Within r2SCAN+rVV10, the (001) face of orthorhombic potassium acid fluoride [Pnnm] is found to have a surface energy of 0.30 J/m².